tetrataenite (NiFe), germanium atom occupying a nickel lattice site (Ge(Ni)), 25% Ge; DFT (PBEsol); DOS near EF (about ±0.4 eV) 0.872 states/eV per atom; spin polarization near the Fermi level -36.77 %; total spin magnetic moment of the cell 10.94 μ_B; largest local spin magnetic moment μ_spin 2.392 μ_B
SrCaZnN₂ in I4mm; r2SCAN+SOC; effective mass of electrons 0.38 mₑ